Simulation summary

CsFeF4 [No. 123] by r2SCAN meta-GGA → volume 16.8 Å³/atom
TiFeOsSi [F-43m] by TASK → calculated excess of the least direct gap over the band gap in TASK 0.14 eV
cubic perovskite LiSrH3 by r2SCAN meta-GGA → calculated band gap 2.42 eV
AcAuTl [No. 216] by r2SCAN meta-GGA → net moment 0.00 μB/atom